DFT results

Crystal; Case; Functional; Remark; Formation energy (against CH4(g) and H2(g)) [eV]
C2H5 on Rh(111) with 1.3 hfac nm⁻² preadsorbed; 1.57 nm² cell, hfac: hexafluoroacetylacetonate; RPBE//rev-vdW-DF2; the same calculation in rev-vdW-DF2 missed its lab check on clean surfaces; 1.70